First-principles data

A scandium-for-zirconium substitution (ScZr) (site 1 of 2) in ZrHfSe2Te2 (space group P3m1) (substitution level 1/6) was studied in r2SCAN+D3(BJ), where its DOS near EF (about ±0.4 eV) equals 0.167 states/eV per atom.

Within r²SCAN, ZnLaSi (space group P-6m2) is found to have a V/N of 22.6 Å³/atom.

A nitrogen-for-sulfur substitution (NS) (next to 3 Cd) in Cd3PbS4 (space group Cm) (substitution level 1/16) was studied in HSE, where its calculated max. energy gap near EF equals 1.230 eV, its calculated energy of the lowest unoccupied state relative to the highest occupied state equals 1.230 eV, its total spin magnetic moment of the cell equals 1 μB and its largest local magnetic moment (spin contribution) equals 0.575 μB.

Within r2SCAN+SOC, the (10-10) surface plane of Hf2As (space group P-62m) (6.2 Å thick layer) is found to have an E_surf of 1.55 J m-2.

The (10-10) surface plane of In2AuLa3Mg3 (space group P-62m) (19.9 Å thick layer) was studied in r²SCAN, where its DOS near EF (about ±0.2 eV) equals 0.954 states/eV per atom.

Within r²SCAN, the (010) surface plane of GaNi2Ge2 (space group Pmmn) (8.2 Å thick layer) is found to have an E_surf of 0.84 J m-2.

Sn2CuAu (space group P-1) was studied in r²SCAN, where its DOS near EF (about ±0.4 eV) equals 0.344 states/eV per atom.

Within HISS, Ra2AsI (space group R-3m) is found to have a calculated Eg^dir of 2.078 eV.

A neutral actinium vacancy defect (VAc) in a sheet of Ac2SiBr2 (35-atom supercell) was studied in GGA-PBEsol, where its largest local magnetic moment (spin contribution) equals 0.202 μB.

Within r²SCAN, a neutral rubidium vacancy defect (VRb) (site 3 of 3) in Rb3FrSe2 (space group P-4m2) (24-atom supercell) is found to have a calculated max. energy gap near EF of 1.877 eV and a calculated energy of the lowest unoccupied state relative to the highest occupied state of 0.000 eV.

Within HSE, an indium-for-aluminum substitution (InAl) in AlNi4Ge (space group Pmc21) (substitution level 1/4) is found to have an energy of substitution of 1.66 eV.

RhScLaSi2 (space group I-4m2) was studied in r2SCAN+SOC, where its E_f equals -0.96 eV per atom.

A neutral hafnium vacancy defect (VHf) (site 1 of 3) in Mo2NbHf3N6 (space group R3) (relative to the pure elements, supercell of 48 atoms) was studied in r²SCAN, where its formation energy E_f equals 3.91 eV.

Be2Si2PSbAs2 (space group P1) was studied in r²SCAN, where its E_f equals -0.19 eV per atom.

Ru3Co2Ir4 (space group Immm) was studied in GGA-PBEsol, where its mass per unit volume equals 16.91 g/cm3, its ⟨dNN⟩ equals 2.612 Å, its lattice parameter a equals 3.727 Å, its b-axis lattice constant equals 7.885 Å, its lattice constant c equals 7.951 Å and its average distance from Co to its 12 nearest neighbors equals 2.633 Å.

Within HSE, In2ZnGeN4 (space group Fmm2) is found to have a calculated bandgap of 1.58 eV.

Au substituting for Pt (4-fold site) in Y2Pt3ZnGa4 (space group C222) (1 in 9) was studied in HSE, where its energy of substitution equals 0.95 eV.

Within GGA-PBEsol, the (10-10) surface of Sn2NiF6 (space group P-3) (15.2 Å film) is found to have a largest local magnetic moment (spin contribution) of 1.651 μB.

An aluminum-for-molybdenum substitution (AlMo) (site 1 of 2) in delta-molybdenum mononitride (space group P63mc) (substitution level 1/16) was studied in vdW-DF3-opt2 (remark: doubtful: it includes the strain energy of another functional's geometry), where its energy of substitution equals 0.30 eV.

Within HSE, a cadmium-for-zinc substitution (CdZn) in Zn4CsP3 (space group P4/mmm) (substitution level 1/16) is found to have a calculated max. energy gap near EF of 0.904 eV and a calculated energy of the lowest unoccupied state relative to the highest occupied state of 0.904 eV.

Mo7Ti (space group R-3m) was studied in SG4, where its DOS near EF (about ±0.4 eV) equals 0.542 states/eV per atom.

Within rMS-RPBEl, Au2Pt3 (space group P-3m1) is found to have a DOS near EF (about ±0.4 eV) of 0.959 states/eV per atom.

The (110) surface plane of RhNb4Ta3 (space group P4/mmm) (4.6 Å thick layer) was studied in r²SCAN, where its ⟨dNN⟩ equals 2.650 Å, its distance between the top and bottom atomic planes of the slab equals 2.311 Å and its shortest interatomic distance equals 2.584 Å.

A zinc-for-magnesium substitution (ZnMg) (next to 4 Ag and 4 Mg) in AgLaMg2 (space group F-43m) (substitution level 1/16) was studied in HISS, where its DOS near EF (about ±0.4 eV) equals 0.502 states/eV per atom.

The (001) surface plane of SnAuPd3 (space group C2/c) (9.2 Å thick layer) was studied in r2SCAN+SOC, where its DOS near EF (about ±0.2 eV) equals 0.459 states/eV per atom.

Within HSE, PbZr2Sr2BaO9 (space group P3m1) is found to have a mass per unit volume of 6.412 g/cm3, a ⟨dNN⟩ of 2.235 Å, a lattice parameter a of 5.905 Å, a lattice constant c of 7.257 Å, an average distance from Ba to its 12 nearest neighbors of 2.974 Å and an average distance from Sr to its 12 nearest neighbors of 2.948 Å.

Within r²SCAN, the neutral hydrogen interstitial (H(i)) in Ga9ZnMg2 (space group P4/mmm) (24-atom supercell) is found to have a DOS near EF (about ±0.4 eV) of 0.305 states/eV per atom.

InNiCoSb (space group Pmma) was studied in HSE (remark: doubtful), where its E_f equals -0.11 eV per atom.

Within N12, the (11-20) surface plane of Zn5S2SeTe2 (space group R3m) (4.0 Å thick layer) is found to have an ionization energy of 5.57 eV.

Within r2SCAN+D3(BJ), a neutral Zn vacancy in PtZn3 (space group Pm-3m) (32-atom cell) is found to have a DOS near EF (about ±0.4 eV) of 0.292 states/eV per atom.

A molybdenum-for-zirconium substitution (MoZr) in Pd9Zr2Ca (space group P4/mmm) (substitution level 1/4) was studied in PBEsol+DMFT, where its max. long-lived d moment (PM state) equals 0.566 μB and its largest instantaneous d-shell magnetic moment equals 1.982 μB.

The (100) surface plane of GaInTe3 (space group C2) (19.1 Å thick layer) was studied in HSE (remark: doubtful: the cell's symmetry or starting geometry may have kept it from a lower structure), where its CBM depth below vacuum equals 4.47 eV.